Calculated properties

Compound, Space group, Theory, Result
Al2Cu2SeTe3, C2, DFT-PBEsol, Hill shear modulus 26.22 GPa; Young's modulus (Voigt–Reuss–Hill average) 68.81 GPa; polycrystalline Poisson's ratio ν (Hill average) 0.312
MgMnSe2, P-4m2, SCAN+rVV10, maximum local spin moment 4.432 μ_B